First-principles data

RPBE//r2SCAN+rVV10 run on Ru(0001), with a full layer of H in fcc hollows, reaction SiMe3(NMe2) → SiMe3* + NMe2* (SiMe3(NMe2) = (dimethylamino)trimethylsilane), 1.01 nm² cell (remark: not checked against measurements) finished: reaction energy with the products still adsorbed, referenced to the separated reactants = 2.38 eV
r2SCAN+rVV10//rev-vdW-DF2 run on reaction of adsorbed NH3 with adsorbed Br to give adsorbed NH2 and adsorbed HBr on Mo(110) pre-covered with 6.2 Br atoms per nm², surface cell area 1.12 nm² (remark: not checked against measurements) finished: ΔE of reaction with adsorbates at infinite separation = 1.76 eV
RPBE//rev-vdW-DF2 run on H-transfer step from adsorbed CCH2CH2C to the Ir(111) surface, CCH2CH2C* → CCH2CHC* + H* (remark: not checked against measurements) finished: ΔE of reaction with adsorbates at infinite separation = 0.43 eV
optB88-vdW//r2SCAN+rVV10 run on model of the native oxide film on cobalt, wurtzite CoO(0001) with bridging OH at a surface density of 5.7 nm⁻², reaction H2 → H* + H*, 1.40 nm² supercell (remark: not checked against measurements; this method nearly closes the oxide's gap) finished: reaction energy with the products still adsorbed, referenced to the separated reactants = -0.18 eV